Simulation summary

With PBEsol, we obtain for HfSiZr (space group I4/mmm, #139) an average volume per atom of 18.7 A^3/atom. Calculations on Mo₃S₄Se₂Te₂W (space group P3m1, #156) (P3m1 ordered phase, 8% dissimilar pairs) with PET-OMat-S+D3(BJ) (machine-learned potential) yield a ΔHf of -0.69 eV atom⁻¹. With SCAN, we obtain for CuNiRu (space group Imm2, #44) an average volume per atom of 11.7 A^3/atom. Calculations on MnAl (space group Pm-3m) (+1.5% uniaxial strain along [111]) with PBEsol+SOC yield a magnetization M of 0.93 μB/atom.